Calculated properties

Crystal; System; Method; Remark; Result
pair of neutral Tc and Re atoms in vacuum; lowest-energy state found, with respect to the isolated atoms; scalar-relativistic CCSD(T); not checked against measurements; "interaction potential at an internuclear distance of 0.35 Å 10746.5 eV; interaction potential at an internuclear distance of 0.4 Å 7359.1 eV"
pair of neutral Re and Ir atoms in vacuum; lowest-energy state found, with respect to the isolated atoms; scalar-relativistic Hartree-Fock; not checked against measurements; "interaction potential at an internuclear distance of 0.45 Å 7600.3 eV; interaction potential at an internuclear distance of 0.5 Å 5339.6 eV; interaction potential at an internuclear distance of 0.6 Å 2696.9 eV; interaction potential at an internuclear distance of 0.7 Å 1474.7 eV; interaction potential at an internuclear distance of 0.8 Å 842.5 eV; interaction potential at an internuclear distance of 0.9 Å 494.8 eV"